DFT results

r²SCAN+rVV10 predicts that trigonal CuCrTeSe (P3m1) has a volume of 19.4 Å³ per atom.